Simulation summary

LaAgSnSe3 (space group No. 11); r2SCAN+rVV10; √⟨u²⟩ per Cartesian component for Ag at 298 K 0.148 angstrom; √⟨u²⟩ per Cartesian component for La at 298 K 0.097 angstrom; √⟨u²⟩ per Cartesian component for Sn at 298 K 0.128 angstrom; √⟨u²⟩ per Cartesian component for Se at 298 K 0.108 angstrom